First-principles data

ZrMo2 (I41/amd) (-0.8% biaxial strain in the (001) plane) was studied in PBEsol+SOC, where its average DOS within approximately ±0.4 eV of the Fermi level equals 0.633 states/eV per atom.